DFT results

r2SCAN run on vanadium pentasulfide (V2S5) in Pmmn, at 1.5 GPa (remark: doubtful: it includes the strain energy of another functional's geometry) finished: H − H(Cmmm) = -78.92 meV per atom
PET-OMAD-S (machine-learned potential) run on CuRh in Pm-3m, at 12 GPa finished: H − H(Cmmm) = 6.240 meV per atom
PET-OMAD-S (machine-learned potential) run on indium niobate (InNbO4) in I4_1md, at 15 GPa finished: H − H(Cmmm) = 14.75 meV per atom
LAK run on Ta2S5 in P2/m, at 3 GPa (remark: doubtful: it includes the strain energy of another functional's geometry) finished: H − H(Cmmm) = 0.330 meV per atom
EAM (force field) run on CoCu in Pm-3m, at 10 GPa finished: H − H(Cmmm) = 17.57 meV per atom